Simulation summary

Compound & Symmetry & Method & Calculated E_g^SOC [eV] \\
\hline
RhPdPt₂ & R-3m, no. 166 & r2SCAN & 0.00 \\
RhSnSb & P2₁/c, no. 14 & HSE06 & 0.00 \\